| crystal | symmetry | system | method | result |
|---|---|---|---|---|
| La2Pt2In | P4/mbm | - | r²SCAN | lowest zone-center optical phonon frequency (negative if imaginary) 37.00 cm⁻¹ |
| Sc2Al3BN6 | R3 | biaxial ε_∥ = +1%, (0001) plane | r²SCAN | strain energy E_s 1.867 meV/atom; mean biaxial stress (tension positive) 3.014 GPa |